PBEsol on HSE06 geometries run on baddeleyite-type hafnium oxide, substitutional Nb on the Hf site next to substitutional F on the O site, charge 0, spin 1, on the O site with 3 Hf at a mean 2.08 Å, about C1 symmetry, nucleus: Nb with 6 O at 2.09 to 2.27 Å and 1 F at 2.22 Å, part of the defect and with the most spin (remark: transition-metal guests' couplings missed their lab check; much of the isotropic part may be the PAW potential's error; the PAW potential put a test molecule's isotropic part far off; the orbital term is left out, and may be large) finished: isotropic hyperfine parameter a(⁹³Nb) = -156 MHz